First-principles data

Compound  Symmetry  Case  Functional  Remark  Result
chalcopyrite ZnSnSb2  -  point defect Ta_Zn, substitution level 1/8  r²SCAN  -  substitution energy 2.66 eV
fergusonite LuNbO4  C2/c, monoclinic  -  r²SCAN  doubtful: it includes the strain energy of another functional's geometry  heat of formation -3.48 eV atom⁻¹